First-principles data

crystal & symmetry & theory & remark & net moment [μB per atom] \\
\hline
CoRh$_{3}$Bi$_{8}$ intermetallic & P1 & r2SCAN+rVV10 & - & 0.00 \\
YGa$_{3}$Ge (yttrium gallium germanide) & C2/m & r2SCAN meta-GGA & - & 0.00 \\
Fe3Ga & Pm-3n & r2SCAN meta-GGA & - & 1.90 \\
Au2ScRuO6 & P-1 & r2SCAN meta-GGA & - & 0.01 \\
SrAl$_{2}$SiO$_{3}$N$_{2}$ & P2$_{1}$2$_{1}$2$_{1}$ & r2SCAN meta-GGA & - & 0.00 \\
NbMnB (niobium manganese boride) & P$\bar{6}$2m & r2SCAN meta-GGA & - & 0.00 \\
3R beta-In$_{2}$Se$_{3}$ & - & r2SCAN+rVV10 & - & 0.00 \\
Ga$_{5}$Si (gallium silicide) & P$\bar{1}$ & r2SCAN meta-GGA & - & 0.00 \\
PdRuMoO$_{6}$ (palladium ruthenium molybdenum oxide) & P1 & r2SCAN meta-GGA & the magnetic order is undecided & 0.06 \\
PbBi$_{2}$MgO$_{8}$ (lead bismuth magnesium oxide) & P$\bar{1}$ & r2SCAN meta-GGA & - & 0.00 \\
Ti2WO6 & P21/m & r2SCAN+U & - & 0.00 \\
CsCuHfS3 & Pnma & r2SCAN meta-GGA & - & 0.00 \\